At the RPBE level, ruthenium self-diffusion along the symmetric [12̄10] tilt grain boundary on the (101̄3) plane in hcp Ru (remark: the same calculation in r2SCAN missed its lab check) shows an energy barrier for ruthenium-vacancy migration parallel to [12̄10] of 0.88 eV, an energy barrier for ruthenium-vacancy migration parallel to [303̄2̄] of 2.44 eV, a migration energy of the Ru self-interstitial atom (SIA) in the [12̄10] direction of 0.74 eV and a migration energy of the Ru self-interstitial atom (SIA) in the [303̄2̄] direction of 3.07 eV.